Within evGW@r2SCAN, TiAg2NaF7 (Cm) is found to have a computed band gap of 6.23 eV.